First-principles data

## CH on Se's site in free-standing monolayer PdSe2 (pentagonal)
r2SCAN+rVV10+SOC results
remark: such values missed their lab check
E(+1/0) - E_VBM: -0.21 eV
E_CBM - E(+1/0): 1.82 eV
defect level ε(+1/0) with respect to the vacuum level: -5.82 eV
E(0/-1) - E_VBM: 0.64 eV
E_CBM - E(0/-1): 0.97 eV
defect level ε(0/-1) with respect to the vacuum level: -4.97 eV